Simulation summary

Al3Te2Se2 (C2/m, no. 12), -0.75% biaxial strain in the (100) plane by HSE06 → volume 23 Å³ per atom